DFT results

We ran r²SCAN+U on Cu6SnO8 [Fm-3m, No. 225] and found that its largest atomic magnetic moment is 0.62 μ_B, its J_s is 0.00 T and its min(E_non-FM) − E_FM is -48 meV per magnetic atom.

We ran r2SCAN meta-GGA on Ba2CdNbO6 [I4/m, No. 87] and found that its largest atomic magnetic moment is 0.16 μ_B, its J_s is 0.08 T, its spin polarization ratio at the Fermi energy (absolute value) is 83 % and its min(E_non-FM) − E_FM is 13.3 meV per magnetic atom.

When Lu4Cu3ZnSn4 [P3m1, No. 156] is calculated with r2SCAN meta-GGA, the ρ_ph(300 K) along the best-conducting direction (r2SCAN) is 22.03 μΩ cm.

We ran GGA-PBEsol on Ti5RhSb3(11-20) surface [P63/mcm, No. 193] and found that its work function is 3.78 eV.

When ThMnSbN [P4/nmm] is calculated with r2SCAN meta-GGA, the D_calc is 8.22 g/cc and the cohesive energy E_c is 5.37 eV/atom.

When Sr2BiO4 [Pbam, No. 55] is calculated with r2SCAN meta-GGA, the ΔH_f is -2.25 eV/atom.

We ran r2SCAN meta-GGA on FeCo2Be [Fm-3m] and found that its ΔH_f is -0.15 eV/atom.

When Zr5Ti3Tc [R3, No. 146] (spin-orbit: if heavy) is calculated with r2SCAN meta-GGA, the ω_log (r2SCAN, with any SOC correction) is 10.7 meV, the clean-limit λ_L (r2SCAN, SOC-corrected where applicable) is 120 nm, the ξ_clean is 15 nm, the relative spread of the superconducting gap over the Fermi surface (r2SCAN, with any SOC correction) is 14 % and the product λ⟨ω²⟩ of EPC constant and mean square phonon frequency in r2SCAN, with any SOC correction is 218 meV².

When Cs4HgGa12Sb6P4 [R-3, No. 148] is calculated with HSE06 hybrid DFT, the calculated minimum vertical gap between the valence and conduction bands is 0.26 eV.

When Zn4BeS5 [I-4m2] is calculated with HSE06 hybrid DFT (remark: without LO-TO splitting), the highest-frequency Γ mode without LO–TO splitting is 567 cm⁻¹.

We ran r2SCAN meta-GGA on TiSnF6 [C2] and found that its magnetic moment per atom is 0.00 μB/atom.

We ran r2SCAN meta-GGA on RaNiO3 [P63/mmc, No. 194] and found that its magnetic moment per atom is 0.00 μB/atom.

We ran r²SCAN+rVV10 on Al2BiSb [I-42d, No. 122] and found that its ΔH_f is -0.10 eV/atom.

We ran r²SCAN+rVV10 on Y2O2Se [P63/mmc, No. 194] (temperature: 300) and found that its κ_L,c(300 K) from DFT (r2SCAN) + phonon BTE is 13.07 W/m·K.

When Mg2WO5 [Cmcm] is calculated with HSEsol, the calculated E_g is 3.99 eV.

When MgAl14O18(NO3)2(OH)6 [P-1, No. 2] is calculated with r²SCAN+rVV10, the B_0 is 103 GPa.